Simulation summary

* α-cristobalite SiO2(101) with 4.9 single silanols per nm², band of the O-H stretch of weakly hydrogen-bonded OH bonded to Si (the higher in wavenumber of 2 such; 2 modes per cell) at the reacting site before the step O-SiMe3* + AlCl3 → O-AlCl2* + SiMe3Cl (earlier: SiMe3(NMe2) binds at O-H and loses NMe2 as HNMe2), 1.6 nm² cell: GGA-PBEsol (remark: not checked against measurements; rough, from few k-points) in-plane infrared intensity Ix + Iy per cell 920 km/mol